First-principles data

Compound & Space group & Functional & Theoretical E$_{g}$ [eV] \\
\hline
HS$_{2}$O$_{3}$Cl$_{3}$ & P1 & r2SCAN+rVV10 & 2.78 \\
BePO3F & P31c & hybrid DFT (HSE06) & 7.79 \\
K$_{2}$PtO$_{2}$ & Immm & hybrid DFT (HSE06) & 3.60 \\
Ag3PSe4 & Pmn21 & DFT (r2SCAN) & 0.84 \\
K$_{10}$Pd$_{5}$Cl$_{24}$ & P4/mmm & HSEsol & 1.12 \\
Ru$_{2}$O$_{5}$ & C2/c & hybrid DFT (HSE06) & 1.10 \\
α-NaFeO2-type SrHfN$_{2}$ & - & an optimally tuned hybrid with spin-orbit coupling & 1.02 \\
Ca$_{3}$PdBr$_{4}$ & P-3m1 & hybrid DFT (HSE06) & 1.02 \\